Computed values

Task: estimate the GAM result for Fe3GaC2 (P63/mmc).
Answer: magnetic moment 0.54 μ_B/atom